Computed values

| formula | space group | case | method | remark | relaxation volume in charge state +1 with the Fermi level at the valence band maximum [Å^3] | Ω$_{rel}$ for q = +1 with E$_F$ at the conduction-band minimum [Å^3] | rate of change of the formation energy with equibiaxial tensile strain in (001), charge +1, Fermi level at the top of the valence band [meV/%] | dE_f/dε (uniaxial stress ∥ [100], tensile ε > 0, q = +1, E$_F$ = E$_{VBM}$) [meV/%] |
|---|---|---|---|---|---|---|---|---|
| monoclinic HfO2 | P21/c | S on O's site next to Y on Hf's site, in its lowest form at each charge | DD-r2SCAN | not checked against measurements | 17.7 | 18.9 | -304 | -180 |